Relaxed structures from a DFT study of these cases:
- an N vacancy with added 2 F near the interface of SiO2 on the polar faces of GaN
- an N vacancy near the interface of SiO2 on the polar faces of GaN

They can include metastable forms and reference structures, such as a clean host or a free molecule. Learned potentials proposed many of the starting structures, and made any amorphous part.

A periodic cell (F2Ga79H6N74O73Si33, net moment 1 μB), relaxed in r2SCAN:
267
Lattice="11.4786 0 0 -0.4415 11.4701 0 0.483 -0.349 25.1699" pbc="T T T"
N 2.299 8.852 0.432
N 8.457 7.203 0.508
N 4.593 11.118 0.589
N 9.382 4.183 0.693
N 6.25 4.884 0.742
N 3.224 5.736 0.704
N 0.119 6.481 0.709
N 5.41 8.02 0.675
N 1.013 3.468 0.841
N 10.707 9.561 0.823
N 7.719 10.362 0.839
N 1.883 0.46 0.851
N 10.317 1.19 0.898
N 7.198 1.927 0.888
N 4.11 2.725 0.962
Ga 10.253 7.733 1.249
Ga 4.072 9.354 1.209
Ga 3.718 0.883 1.339
Ga 8.016 5.433 1.264
Ga 1.883 7.063 1.257
Ga 7.198 8.554 1.317
Ga 1.026 10.088 1.319
Ga 6.754 0.116 1.377
Ga 8.977 2.43 1.429
Ga 2.765 4 1.43
Ga 11.126 4.738 1.351
Ga 4.998 6.209 1.359
Ga 0.564 1.706 1.5
Ga 5.881 3.185 1.518
Ga 9.454 10.891 1.485
N 1.906 7.042 3.238
N 10.257 7.77 3.241
N 4.097 9.315 3.209
N 6.756 0.116 3.336
N 3.685 0.884 3.322
N 11.155 4.716 3.308
N 8.065 5.488 3.255
N 4.99 6.254 3.299
N 7.196 8.532 3.272
N 1.029 10.064 3.277
N 0.588 1.673 3.419
N 8.957 2.427 3.381
N 5.873 3.182 3.43
N 2.772 3.975 3.363
N 9.424 10.841 3.408
Ga 9.387 4.227 3.948
Ga 3.222 5.767 3.943
Ga 0.132 6.514 3.889
Ga 8.512 7.256 3.928
Ga 5.417 8.046 3.91
Ga 2.358 8.81 3.926
Ga 10.75 9.539 3.936
Ga 1.921 0.372 3.959
Ga 10.295 1.161 4.022
Ga 7.196 1.891 4.006
Ga 4.087 2.671 3.994
Ga 1.007 3.47 3.993
Ga 6.313 4.99 3.962
Ga 7.641 10.314 3.961
Ga 4.55 11.074 3.956
N 1.911 0.37 5.911
N 7.186 1.897 5.945
N 4.085 2.677 5.944
N 1.008 3.452 5.926
N 9.395 4.216 5.899
N 6.301 4.984 5.908
N 3.243 5.754 5.89
N 0.15 6.504 5.861
N 8.518 7.26 5.905
N 5.438 8.037 5.879
N 2.37 8.814 5.885
N 10.765 9.552 5.889
N 7.649 10.314 5.916
N 4.563 11.075 5.918
N 10.3 1.142 5.97
Ga 8.954 2.427 6.535
Ga 5.863 3.196 6.544
Ga 2.765 3.984 6.549
Ga 11.164 4.723 6.529
Ga 8.058 5.459 6.532
Ga 1.925 7.029 6.509
Ga 10.309 7.781 6.493
Ga 7.186 8.548 6.546
Ga 6.767 0.109 6.582
Ga 3.67 0.872 6.557
Ga 0.611 1.657 6.56
Ga 4.997 6.267 6.57
Ga 4.132 9.297 6.58
Ga 1.04 10.068 6.569
Ga 9.425 10.799 6.551
N 1.945 7.035 8.437
N 6.791 0.102 8.54
N 3.671 0.87 8.504
N 0.624 1.652 8.517
N 8.942 2.422 8.466
N 5.855 3.202 8.491
N 2.735 3.998 8.49
N 11.157 4.711 8.48
N 8.04 5.44 8.501
N 5.013 6.269 8.534
N 10.303 7.785 8.455
N 7.22 8.542 8.531
N 4.174 9.287 8.537
N 1.053 10.072 8.534
N 9.447 10.777 8.506
Ga 8.54 7.23 8.898
Ga 10.292 1.139 9.013
Ga 0.183 6.517 9.02
Ga 7.173 1.92 9.126
Ga 4.058 2.7 9.051
Ga 9.397 4.185 9.114
Ga 1.932 0.376 9.213
Ga 0.995 3.445 9.177
Ga 6.26 4.96 9.213
Ga 3.237 5.765 9.171
Ga 2.396 8.789 9.167
Ga 10.791 9.531 9.201
Ga 7.695 10.314 9.216
Ga 4.565 11.084 9.176
Ga 5.487 8.021 9.274
F 8.588 6.925 10.829
N 10.264 1.133 10.893
N 3.975 2.746 10.932
N 0.215 6.529 10.892
N 7.141 1.963 11.072
N 9.39 4.149 11.068
N 3.258 5.767 11.093
N 2.435 8.791 11.079
N 4.564 11.142 11.122
N 0.907 3.426 11.197
N 6.198 4.917 11.24
N 10.863 9.502 11.198
N 7.756 10.357 11.194
N 1.948 0.407 11.271
N 5.601 8.007 11.252
Ga 8.954 2.335 11.647
Ga 11.127 4.838 11.62
Ga 6.78 0.185 11.735
Ga 3.763 1.023 11.721
Ga 0.46 1.564 11.689
Ga 5.692 3.081 11.721
Ga 9.586 10.863 11.723
Ga 2.73 4.004 11.782
Ga 7.973 5.167 11.791
Ga 1.953 7.023 11.772
Ga 10.546 7.682 11.873
Ga 4.151 9.335 11.905
Ga 1.179 10.03 11.885
Ga 4.937 6.286 11.982
Ga 7.133 8.792 12.157
F 9.016 8.234 12.779
O 10.676 6.002 13.098
O 10.946 0.3 13.218
O 4.82 2.128 13.221
H 2.685 4.015 13.304
H 1.676 6.959 13.277
O 8.995 2.044 13.429
O 6.69 0.173 13.518
O 8.153 5.538 13.51
O 1.401 9.777 13.668
O 4.749 6.359 13.806
O 6.909 9.114 13.9
Si 9.827 0.949 14.272
Si 9.581 5.645 14.257
Si 6.933 10.601 14.528
Si 4.858 2.561 14.809
O 8.467 11.171 14.792
O 6.014 3.725 14.865
O 3.196 8.181 14.918
Si 2.359 9.563 14.937
O 9.959 4.261 14.976
O 3.451 10.779 14.99
Si 3.909 6.751 15.133
O 3.401 3.088 15.263
O 9.635 6.865 15.313
O 2.728 5.638 15.388
O 10.591 1.726 15.471
O 0.868 3.682 15.678
O 5.229 1.384 15.835
Si 10.806 3.27 15.937
Si 2.395 4.157 15.938
O 6.018 10.563 15.865
O 7.379 5.858 16.035
Si 5.017 -0.207 16.058
Si 6.736 4.352 16.179
O 1.508 9.594 16.303
O 4.783 6.847 16.539
Si 8.509 6.978 16.461
O 7.821 3.292 16.725
O 8.16 8.554 16.673
O 10.484 9.898 16.86
O 5.578 4.495 17.307
O 10.272 3.388 17.479
O 2.563 4.136 17.526
Si 0.478 9.624 17.515
Si 9.009 9.679 17.497
O 4.046 10.911 17.539
O 8.123 11.017 17.69
Si 5.232 5.989 17.859
O 9.091 6.503 17.894
Si 8.747 3.226 18.064
O 0.505 8.197 18.306
O 0.884 10.823 18.55
O 6.565 6.479 18.693
O 8.512 1.849 18.858
Si 2.708 4.896 18.928
O 4.015 5.863 18.909
Si 7.978 0.332 18.995
O 9.357 9.22 19.02
Si 4.824 -0.139 19.064
O 6.386 0.251 19.109
O 8.286 4.395 19.098
Si 8.092 6.007 19.076
O 1.417 5.827 19.216
O 3.996 1.217 19.376
Si 0.959 7.329 19.599
O 2.879 3.7 19.984
O 3.997 10.068 20.028
Si 1.165 -0.11 20.08
O 1.612 1.433 20.305
Si 3.086 2.146 20.345
O 2.233 8.07 20.261
O 8.112 11.097 20.346
Si 9.401 10.128 20.37
O 8.557 6.649 20.474
O 10.665 11.128 20.502
O 11.195 7.167 20.646
Si 2.839 9.399 20.957
O 1.655 10.495 21.077
Si 9.739 7.389 21.302
O 9.444 8.974 21.488
O 3.89 2.238 21.744
O 5.354 0.068 22.306
O 3.237 8.955 22.476
Si 4.815 1.486 22.817
O 9.658 6.761 22.82
O 5.73 8.961 23.386
O 4.934 4.489 23.485
O 11.063 4.586 23.529
O 2.332 5.034 23.549
O 1.125 7.636 23.498
O 6.032 2.242 23.589
O 9.782 2.222 23.608
O 8.367 4.411 23.625
O 6.971 6.559 23.647
O 1.128 1.186 23.724
O 7.787 -0.25 23.789
O 4.27 6.918 23.792
O 8.31 8.631 23.838
Si 2.283 8.697 23.782
O 9.912 10.647 23.82
Ga 5.597 10.704 23.75
Ga 0.766 5.889 23.916
Si 8.525 7.045 23.939
O 1.61 10.186 23.885
O 3.71 0.988 23.967
Si 9.794 3.762 24.037
Ga 6.607 4.009 23.963
Ga 10.861 0.888 24.094
Si 3.78 5.384 24.076
Si 5.733 7.563 24.073
Si 8.444 10.168 24.237
Si 2.305 0.263 24.262
H 7.652 1.547 25.032
H 1.508 3.06 24.987
H 11.139 9.333 24.976
H 4.683 2.403 25.118

A periodic cell (F2Ga79H6N74O73Si33, charge -1), relaxed in r2SCAN:
267
Lattice="11.4786 0 0 -0.4415 11.4701 0 0.483 -0.349 25.1699" pbc="T T T"
N 2.297 8.885 0.429
N 8.46 7.242 0.488
N 4.596 11.148 0.586
N 9.377 4.219 0.683
N 6.249 4.92 0.735
N 3.225 5.769 0.705
N 0.116 6.513 0.706
N 5.41 8.048 0.673
N 1.886 0.499 0.849
N 1.012 3.508 0.836
N 10.708 9.603 0.812
N 7.719 10.389 0.814
N 10.312 1.23 0.891
N 7.195 1.963 0.884
N 4.112 2.765 0.96
Ga 10.253 7.774 1.241
Ga 4.075 9.385 1.212
Ga 3.724 0.923 1.338
Ga 8.014 5.473 1.259
Ga 1.88 7.095 1.256
Ga 7.198 8.585 1.313
Ga 1.027 10.128 1.319
Ga 6.759 0.15 1.373
Ga 8.973 2.471 1.43
Ga 2.763 4.036 1.437
Ga 11.118 4.772 1.353
Ga 4.998 6.241 1.369
Ga 0.56 1.746 1.493
Ga 5.883 3.227 1.525
Ga 9.448 10.929 1.476
N 8.06 5.536 3.243
N 1.906 7.082 3.227
N 10.254 7.816 3.223
N 4.099 9.355 3.208
N 6.754 0.161 3.329
N 3.69 0.932 3.315
N 11.143 4.757 3.302
N 4.991 6.294 3.307
N 7.191 8.575 3.26
N 1.031 10.109 3.268
N 0.583 1.722 3.406
N 8.949 2.483 3.377
N 5.874 3.234 3.435
N 2.768 4.019 3.366
N 9.412 10.89 3.393
Ga 1.92 0.425 3.945
Ga 0.127 6.557 3.88
Ga 8.508 7.302 3.927
Ga 5.421 8.087 3.927
Ga 2.357 8.847 3.92
Ga 10.742 9.588 3.922
Ga 10.286 1.214 4.012
Ga 7.192 1.937 4.013
Ga 4.09 2.72 4.001
Ga 0.997 3.517 3.997
Ga 9.374 4.284 3.967
Ga 6.323 5.04 3.99
Ga 3.221 5.813 3.952
Ga 7.632 10.352 3.962
Ga 4.549 11.117 3.956
N 0.146 6.549 5.831
N 1.912 0.437 5.885
N 10.284 1.212 5.947
N 7.179 1.948 5.946
N 4.092 2.734 5.946
N 0.997 3.506 5.924
N 9.371 4.293 5.915
N 6.318 5.045 5.935
N 3.238 5.806 5.895
N 8.518 7.321 5.877
N 5.441 8.082 5.896
N 2.369 8.85 5.873
N 10.757 9.619 5.858
N 7.629 10.356 5.909
N 4.556 11.123 5.917
Ga 3.666 0.93 6.549
Ga 8.943 2.498 6.545
Ga 2.758 4.034 6.548
Ga 11.149 4.784 6.539
Ga 1.899 7.068 6.517
Ga 10.303 7.832 6.48
Ga 1.043 10.127 6.516
Ga 9.404 10.867 6.518
Ga 6.764 0.16 6.586
Ga 0.594 1.707 6.55
Ga 5.872 3.257 6.568
Ga 8.066 5.571 6.619
Ga 4.992 6.309 6.592
Ga 7.208 8.579 6.589
Ga 4.126 9.342 6.578
N 1.913 7.063 8.45
N 10.351 7.866 8.376
N 6.775 0.165 8.545
N 3.669 0.936 8.495
N 0.601 1.693 8.498
N 8.923 2.499 8.469
N 5.862 3.266 8.514
N 2.727 4.045 8.477
N 11.136 4.769 8.48
N 7.224 8.578 8.548
N 4.146 9.34 8.548
N 1.082 10.154 8.458
N 9.402 10.867 8.452
N 8.05 5.59 8.582
N 4.995 6.3 8.558
Ga 10.259 1.205 9.021
Ga 4.055 2.765 9.053
Ga 0.975 3.495 9.15
Ga 9.361 4.274 9.146
Ga 0.138 6.569 9.071
Ga 2.335 8.825 9.118
Ga 10.794 9.645 9.055
Ga 4.556 11.156 9.146
Ga 1.925 0.434 9.194
Ga 7.176 1.978 9.155
Ga 3.209 5.805 9.193
Ga 5.489 8.054 9.234
Ga 7.676 10.349 9.21
Ga 6.29 5.026 9.263
Ga 8.635 7.376 9.29
N 10.213 1.185 10.903
N 3.943 2.768 10.927
N 0.062 6.592 10.988
N 10.863 9.664 10.979
N 7.122 1.976 11.108
N 0.885 3.45 11.114
N 9.316 4.212 11.069
N 3.16 5.806 11.11
N 2.334 8.812 11.057
N 4.527 11.165 11.146
N 5.447 8.078 11.245
N 7.709 10.367 11.183
N 1.929 0.438 11.251
N 6.145 4.916 11.287
Ga 10.086 7.88 11.284
Ga 4.074 9.349 11.475
Ga 0.44 1.61 11.612
Ga 3.712 1.065 11.741
Ga 8.94 2.396 11.714
Ga 5.652 3.09 11.717
Ga 11.079 4.825 11.654
Ga 9.556 10.865 11.699
Ga 6.781 0.195 11.766
Ga 2.666 4.024 11.769
Ga 1.791 7.039 11.821
Ga 1.064 10.065 11.853
Ga 7.9 5.123 11.996
Ga 4.864 6.287 11.977
Ga 7.127 8.75 12.131
F 7.668 6.957 12.309
F 9.348 8.632 12.828
O 10.95 0.195 13.194
O 4.796 2.065 13.204
H 2.641 3.945 13.288
H 1.675 6.999 13.335
O 11.066 5.156 13.421
O 9.077 1.994 13.478
O 6.684 0.176 13.55
O 1.5 9.782 13.594
O 8.4 4.818 13.671
O 4.724 6.268 13.808
O 6.845 9.108 13.859
Si 9.879 0.85 14.281
Si 9.794 5.2 14.381
Si 6.935 10.569 14.525
Si 4.874 2.48 14.798
O 8.47 11.104 14.798
O 6.063 3.599 14.871
O 3.209 8.105 14.887
Si 2.382 9.496 14.893
O 3.515 10.674 14.938
Si 3.879 6.651 15.133
O 3.424 3.033 15.221
O 9.673 6.65 15.15
O 2.677 5.553 15.391
O 10.68 1.529 15.518
O 9.979 4.131 15.557
O 5.203 1.305 15.839
O 0.94 3.442 15.916
O 6.041 10.512 15.884
Si 2.431 4.057 15.97
O 7.396 5.753 16.006
Si 4.583 11.182 16.047
Si 10.891 2.994 16.19
Si 6.808 4.23 16.175
Si 8.603 6.826 16.339
O 1.524 9.533 16.254
O 4.756 6.733 16.543
O 8.273 8.418 16.568
O 7.852 3.158 16.794
O 10.519 9.848 16.859
O 5.639 4.398 17.298
Si 9.035 9.56 17.446
O 2.774 4.069 17.528
Si 0.518 9.578 17.486
O 3.988 10.83 17.506
O 10.329 2.932 17.731
O 8.134 10.891 17.689
Si 5.295 5.889 17.844
O 9.165 6.367 17.801
Si 8.747 3.039 18.152
O 0.562 8.172 18.318
O 0.949 10.792 18.498
O 6.645 6.393 18.643
Si 2.797 4.838 18.924
Si 4.771 -0.225 19.032
Si 7.933 0.16 19
O 8.351 1.711 18.968
O 4.125 5.776 18.963
Si 8.175 5.911 19.006
O 9.361 9.078 18.971
O 6.349 0.031 19.084
O 8.364 4.299 19.114
O 1.488 5.771 19.114
O 4.017 1.177 19.347
Si 1.007 7.244 19.572
Si 1.151 -0.183 20.031
O 2.845 3.639 19.99
O 3.905 10.025 20.024
O 1.647 1.333 20.322
Si 3.1 2.088 20.328
O 2.275 7.941 20.291
Si 9.415 10.016 20.301
O 8.071 10.903 20.338
O 8.63 6.581 20.404
O 10.619 11.098 20.351
O 11.255 7.027 20.624
Si 2.786 9.319 20.96
O 1.529 10.336 21.048
Si 9.796 7.303 21.26
O 9.569 8.898 21.442
O 3.916 2.217 21.716
O 5.353 0.065 22.312
O 3.22 8.949 22.486
Si 4.831 1.492 22.811
O 9.655 6.731 22.798
O 5.74 8.981 23.386
O 4.921 4.489 23.494
O 11.07 4.603 23.527
O 2.33 5.075 23.547
O 1.096 7.676 23.514
O 6.046 2.256 23.574
O 9.784 2.25 23.597
O 8.361 4.423 23.613
O 6.981 6.591 23.641
O 1.133 1.224 23.723
O 7.793 -0.223 23.773
O 4.285 6.931 23.786
Si 2.265 8.728 23.795
O 8.348 8.664 23.784
Ga 5.605 10.721 23.759
O 9.921 10.685 23.8
Ga 0.759 5.919 23.919
Si 8.537 7.078 23.916
O 1.617 10.228 23.877
O 3.716 1.025 23.965
Si 9.792 3.789 24.031
Ga 6.604 4.026 23.961
Ga 10.865 0.924 24.091
Si 3.781 5.407 24.08
Si 5.74 7.583 24.073
Si 8.454 10.197 24.214
Si 2.31 0.302 24.263
H 7.646 1.586 25.028
H 1.509 3.106 24.983
H 11.142 9.375 24.966
H 4.68 2.448 25.115

A periodic cell (F2Ga79H6N74O73Si33, charge -1), relaxed in r2SCAN:
267
Lattice="11.4786 0 0 -0.4415 11.4701 0 0.483 -0.349 25.1699" pbc="T T T"
N 2.291 8.87 0.42
N 8.454 7.225 0.501
N 4.588 11.134 0.577
N 9.374 4.204 0.682
N 6.245 4.905 0.726
N 3.216 5.757 0.695
N 0.109 6.5 0.696
N 5.408 8.035 0.665
N 1.88 0.485 0.835
N 1.006 3.493 0.828
N 10.704 9.584 0.807
N 7.717 10.374 0.819
N 10.31 1.211 0.886
N 7.191 1.948 0.871
N 4.104 2.749 0.945
Ga 1.872 7.082 1.248
Ga 10.249 7.757 1.242
Ga 4.066 9.37 1.199
Ga 3.714 0.908 1.327
Ga 11.116 4.76 1.346
Ga 8.01 5.454 1.257
Ga 7.194 8.57 1.312
Ga 1.021 10.113 1.309
Ga 6.752 0.136 1.359
Ga 8.97 2.452 1.419
Ga 2.757 4.021 1.424
Ga 4.991 6.226 1.353
Ga 0.558 1.731 1.485
Ga 5.875 3.208 1.505
Ga 9.45 10.911 1.473
N 8.057 5.518 3.242
N 1.894 7.068 3.224
N 10.249 7.798 3.226
N 4.087 9.341 3.193
N 6.748 0.146 3.315
N 3.678 0.916 3.303
N 11.144 4.747 3.298
N 4.98 6.278 3.29
N 7.188 8.558 3.261
N 1.02 10.093 3.262
N 0.58 1.706 3.399
N 8.948 2.461 3.366
N 5.865 3.214 3.414
N 2.762 4.003 3.353
N 9.416 10.869 3.391
Ga 1.912 0.404 3.944
Ga 9.378 4.261 3.949
Ga 3.209 5.797 3.94
Ga 0.119 6.545 3.891
Ga 8.507 7.284 3.924
Ga 5.407 8.071 3.901
Ga 2.345 8.834 3.915
Ga 10.74 9.564 3.931
Ga 7.632 10.343 3.946
Ga 4.541 11.103 3.939
Ga 10.286 1.194 4.005
Ga 7.187 1.924 3.993
Ga 4.081 2.703 3.986
Ga 0.995 3.501 3.99
Ga 6.309 5.019 3.961
N 1.901 0.409 5.885
N 10.288 1.185 5.941
N 7.177 1.94 5.925
N 4.081 2.717 5.93
N 0.995 3.491 5.916
N 9.383 4.264 5.895
N 6.299 5.022 5.903
N 3.224 5.791 5.882
N 0.131 6.544 5.853
N 8.512 7.296 5.891
N 5.423 8.067 5.864
N 2.352 8.838 5.866
N 10.751 9.581 5.876
N 7.634 10.351 5.892
N 4.548 11.112 5.894
Ga 3.655 0.914 6.541
Ga 0.597 1.693 6.548
Ga 8.946 2.47 6.525
Ga 5.859 3.237 6.547
Ga 2.754 4.018 6.546
Ga 11.156 4.769 6.545
Ga 1.896 7.058 6.525
Ga 10.296 7.814 6.522
Ga 7.178 8.58 6.523
Ga 1.029 10.105 6.548
Ga 9.415 10.843 6.526
Ga 6.755 0.153 6.556
Ga 8.052 5.51 6.553
Ga 4.98 6.292 6.563
Ga 4.111 9.332 6.554
N 8.933 2.477 8.446
N 1.903 7.063 8.449
N 6.774 0.161 8.505
N 3.657 0.924 8.48
N 0.611 1.685 8.492
N 5.857 3.254 8.492
N 2.731 4.032 8.475
N 11.151 4.762 8.482
N 8.035 5.508 8.526
N 4.991 6.286 8.519
N 10.281 7.828 8.481
N 7.197 8.585 8.489
N 4.144 9.331 8.504
N 1.047 10.116 8.492
N 9.43 10.837 8.46
Ga 10.277 1.19 9.004
Ga 8.52 7.299 8.963
Ga 7.179 1.972 9.123
Ga 4.057 2.747 9.051
Ga 9.398 4.235 9.124
Ga 0.146 6.56 9.144
Ga 2.355 8.822 9.139
Ga 7.683 10.362 9.149
Ga 4.551 11.139 9.125
Ga 1.919 0.412 9.203
Ga 0.987 3.48 9.169
Ga 6.262 5.008 9.243
Ga 3.206 5.798 9.181
Ga 5.459 8.047 9.196
Ga 10.779 9.597 9.197
N 10.24 1.215 10.88
N 4.008 2.79 10.93
F 8.234 7.155 10.935
N 9.386 4.216 11.05
N 0.148 6.576 11.012
N 2.388 8.82 11.048
N 7.154 2.002 11.07
N 0.93 3.429 11.138
N 3.226 5.791 11.097
N 5.499 8.04 11.149
N 10.868 9.661 11.113
N 7.742 10.379 11.099
N 4.556 11.178 11.069
N 1.968 0.451 11.254
N 6.222 4.974 11.285
Ga 4.107 9.361 11.633
Ga 6.785 0.211 11.677
Ga 3.77 1.066 11.703
Ga 0.462 1.597 11.662
Ga 8.96 2.413 11.68
Ga 5.715 3.125 11.731
Ga 11.158 4.84 11.668
Ga 9.574 10.928 11.664
Ga 2.712 4.019 11.775
Ga 8.015 5.256 11.836
Ga 1.875 7.041 11.8
Ga 1.136 10.078 11.867
Ga 4.89 6.317 11.978
Ga 7.028 8.821 11.992
Ga 10.458 7.888 12.242
O 10.959 0.317 13.182
O 4.894 2.088 13.209
H 2.722 3.951 13.297
H 1.818 7.023 13.324
F 4.564 9.332 13.341
O 6.807 0.07 13.445
O 11.136 5.203 13.438
O 9.053 2.08 13.462
O 8.437 5.448 13.533
O 1.538 9.779 13.612
O 7.397 9.057 13.721
O 4.757 6.398 13.805
Si 9.876 0.951 14.279
Si 9.841 5.391 14.349
Si 7.075 10.495 14.43
Si 4.954 2.462 14.818
O 8.515 11.193 14.836
O 6.116 3.622 14.905
Si 2.37 9.52 14.958
O 3.11 8.09 15.121
O 3.417 10.756 15.127
Si 3.919 6.7 15.162
O 3.484 2.959 15.284
O 9.826 6.709 15.328
O 9.854 4.136 15.368
O 2.802 5.512 15.373
O 10.684 1.629 15.505
O 6.066 10.338 15.695
O 5.387 1.256 15.79
O 0.922 3.575 15.797
Si 2.469 4.042 15.945
Si 4.693 11.137 16.028
Si 10.871 3.13 16.095
O 7.499 5.726 16.058
Si 6.848 4.228 16.23
O 1.389 9.591 16.242
Si 8.664 6.83 16.439
O 4.847 6.749 16.544
O 8.255 8.404 16.648
O 7.862 3.134 16.856
O 10.431 9.931 16.957
O 5.665 4.407 17.331
O 2.711 4.053 17.527
Si 0.453 9.625 17.513
Si 8.961 9.575 17.534
O 4.281 10.819 17.558
O 10.37 3.129 17.66
O 7.987 10.854 17.778
Si 5.317 5.903 17.861
O 9.196 6.383 17.91
Si 8.815 3.078 18.175
O 0.503 8.208 18.336
O 0.942 10.819 18.523
O 6.654 6.388 18.698
Si 2.778 4.854 18.906
O 4.107 5.79 18.932
O 8.562 1.713 18.988
Si 4.852 -0.17 19.086
Si 7.963 0.223 19.107
O 1.487 5.811 19.112
Si 8.179 5.91 19.083
O 9.31 9.089 19.052
O 8.375 4.297 19.167
O 6.381 0.271 19.309
O 3.952 1.165 19.309
Si 0.998 7.282 19.57
O 2.853 3.667 19.988
O 3.977 10.047 20.043
Si 1.169 -0.149 20.053
O 1.616 1.385 20.331
Si 3.086 2.108 20.311
O 2.268 8.006 20.262
Si 9.428 10.027 20.375
O 8.108 10.947 20.433
O 10.652 11.082 20.413
O 8.624 6.577 20.486
O 11.265 7.039 20.646
Si 2.826 9.357 20.953
O 1.609 10.418 21.063
Si 9.815 7.306 21.303
O 9.589 8.898 21.504
O 3.935 2.211 21.684
O 5.343 0.051 22.315
O 3.228 8.941 22.48
Si 4.827 1.485 22.797
O 9.692 6.727 22.844
O 5.744 8.965 23.374
O 4.917 4.475 23.489
O 11.078 4.569 23.525
O 2.326 5.067 23.536
O 1.099 7.662 23.502
O 6.045 2.245 23.562
O 9.767 2.23 23.601
O 8.363 4.414 23.609
O 6.985 6.571 23.639
O 1.121 1.209 23.712
O 7.786 -0.241 23.78
O 4.288 6.917 23.778
O 8.335 8.643 23.801
Si 2.265 8.715 23.78
Ga 5.598 10.704 23.753
O 9.912 10.666 23.801
O 3.7 1.029 23.945
Ga 6.603 4.014 23.948
Ga 0.751 5.906 23.905
Si 8.54 7.059 23.93
O 1.613 10.213 23.869
Si 9.79 3.77 24.028
Ga 10.856 0.905 24.084
Si 3.776 5.396 24.069
Si 5.744 7.569 24.064
Si 2.303 0.291 24.247
Si 8.447 10.179 24.218
H 7.646 1.569 25.015
H 1.498 3.091 24.974
H 11.135 9.352 24.96
H 4.667 2.43 25.101
